DFT results

Within r2SCAN, the bcc W Σ13(431)[-111] symmetric tilt GB with C solute (segregant areal density 0.98 nm^-2) (remark: this method missed its lab check) is found to have an energy change on moving the solute from its most stable bulk W site to the most stable segregation site (negative if bound) of -2.33 eV.